Simulation summary

At the rev-vdW-DF2 level, Hf4CN3 (Cmmm) (+1% biaxial strain in the (001) plane) shows a theoretical band gap of 0.00 eV. At the GGA-PBEsol level, ScTaIn2 intermetallic (Cmmm, orthorhombic) shows a formation energy from the elements of -0.14 eV/atom. At the GGA-PBE level, barium zirconium titanium oxide (Ba2ZrTiO6) (Fm-3m, cubic) (at 10 GPa) shows a cell parameter a of 8.088 angstrom, a D_calc of 6.399 g/cm^3, an average distance from each atom to its closest neighbor of 2.155 angstrom, a shortest Ti–neighbor distance in the first coordination shell of 1.964 angstrom, a longest center-to-vertex distance in the Ti coordination polyhedron of 1.964 angstrom and a relative volume change of -5.484 %. According to MACE-MPA-0 (machine-learned potential), Hf4SnGeSi2O16 (P-4m2) (+0.8% uniaxial strain along [001]) has a strain energy Es of 0.747 meV atom⁻¹ and a σ (uniaxial, tension positive) of 2.465 GPa. According to GGA-PBEsol, a sheet of W3S4Se2 has a cell parameter a of 3.188 angstrom, a lattice parameter b of 16.55 angstrom, an average distance from each atom to its closest neighbor of 2.425 angstrom and a thickness d from the bottommost to the topmost atom of 3.304 angstrom. According to PET-OMat-S (machine-learned potential), InAl3AsSb3 (Cm, monoclinic) has a B0 of 49 GPa. At the GGA-PBEsol level, α-Ga2O3 (R-3c) (-1.5% biaxial strain in the (0001) plane) shows an orientationally averaged effective hole mass (harmonic average) of 1.268 m₀, a strain energy Es of 7.149 meV atom⁻¹ and a mean in-plane stress σ∥ (positive = tensile) of -7.228 GPa. According to AM05, NiCu3 intermetallic (Cmmm, orthorhombic) (at 4.5 GPa) has an average DOS within approximately ±0.2 eV of the Fermi level of 0.492 states/eV per atom and a Fermi velocity averaged over the Fermi surface of 5.588 10⁵ m/s.